Simulation summary

Compound, Symmetry, Method, Calculated energy band gap [eV], experiment
TaRh, P21/m, optB86b-vdW, 0.00, "TaRh (phase not stated): band gap = 0 eV (a metal, no gap)"
In3Al3P5Bi, Cm, HSE, 1.07, -